First-principles data

We ran r2SCAN+rVV10 on the band of the Si-I stretch of I bonded to Si (mixed with the skeletal bend at SiH2 bonded to I and O; one mode per cell) at the reacting site before the step O-SiH2I* + H2O → O-SiH2(OH)* + HI (earlier: SiH2I2 binds at O-H and loses I as HI) on alpha-cristobalite SiO2 (101) surface carrying 4.9 × 10¹⁴ single silanols/cm² (1.6 nm² cell) (remark: not checked against measurements; less sure, as it couples to atoms that were held) and found that its I_IR per cell (E ⊥ surface) is 3.8 km/mol.